First-principles data

a-InGaZnO4 obtained at a quenching rate of 3 K ps⁻¹, Ga atom (bonded to 4 O; 3.74 Å from the defect) at an O vacancy holding two H (charge 0; as two H on metals; the missing O was bonded to 3 In and 1 Zn; nearest metals Zn at 1.9 Å, In at 2.2 Å, In at 2.2 Å, In at 2.3 Å and Ga at 3.1 Å) by DFT (r2SCAN) (remark: not checked against measurements; a learned potential made the glass; with the core hole its sign may differ) -> initial-state Ga 1s binding energy relative to the average for gallium in the defect-free film -0.12 eV, Ga 1s binding energy shift without final-state effects, relative to the same atom in the absence of the defect 0.21 eV
glassy Ga2O3, Ga atom (bonded to 5 O; 3.46 Å from the defect) at interstitial H (charge -1; as a hydroxyl; nearest metals Ga at 2.4 Å, Ga at 2.5 Å, Ga at 2.5 Å, Ga at 2.6 Å and Ga at 2.7 Å) by DFT (r2SCAN) (remark: not checked against measurements; a learned potential made the glass; metals trap two of the electrons, and in HSE06 such forms are almost never as stable as charge +1; includes a lasting rearrangement of the glass; without the cell's charged background, about 0.2 eV higher per unit of positive charge; with the core hole its sign may differ) -> initial-state Ga 1s binding energy relative to the average for gallium in the defect-free film -0.27 eV, Ga 1s binding energy shift without final-state effects, relative to the same atom in the absence of the defect -0.07 eV